monoclinic zirconia (space group #14), N dopant on an O site adjacent to a Nb dopant on a Zr site, charge +1, spin 1/2, on the O site with 3 Zr at a mean 2.09 Å, about C1 symmetry, nucleus: O with 1 Nb at 1.91 Å and 2 Zr at 2.18 to 2.26 Å, 2.66 Å from the atom with the most spin by HSE06 (remark: this charge is never the stable one; the sign means little, as η is near 1) -> oxygen-17 quadrupole coupling constant (QCC) -1.47 MHz, quadrupolar asymmetry parameter ηQ 0.91
hafnium oxide (space group #29), Ti dopant on a Hf site adjacent to an O vacancy defect, charge +1, spin 1/2, on the O site with 4 Hf at a mean 2.18 Å, about C1 symmetry, nucleus: O with 1 Ti at 1.91 Å and 2 Hf at 2.12 to 2.13 Å, 1.91 Å from the atom with the most spin by r2SCAN on HSE06 geometries (remark: the electron may be partly the host's own) -> oxygen-17 quadrupole coupling constant (QCC) 1.51 MHz, Voronoi atomic spin population ρ -0.006 electrons
zircon-type hafnium silicate, P dopant on a Si site adjacent to an O vacancy defect, charge 0, spin 1/2, about Cs symmetry, nucleus: O with 1 P at 1.64 Å and 2 Hf at 2.14 to 2.24 Å, 4.3 Å from the atom with the most spin, mean of 2 alike by r2SCAN on HSE06 geometries (remark: this charge is never the stable one) -> oxygen-17 quadrupole coupling constant (QCC) -4.64 MHz, Voronoi atomic spin population ρ 0.032 electrons
ordered Hf₀.₅Zr₀.₅O₂ (space group #7), Sc dopant on a Hf site adjacent to H in an interstitial position, polar orthorhombic phase, Hf and Zr in alternate (001) planes, charge -1, spin 1/2, about C1 symmetry, nucleus: O with 2 Hf at 2.11 to 2.27 Å and 2 Zr at 2.14 to 2.23 Å, 2.23 Å from the atom with the most spin by r2SCAN on HSE06 geometries (remark: this charge is never the stable one; the sign means little, as η is near 1) -> oxygen-17 quadrupole coupling constant (QCC) -1.15 MHz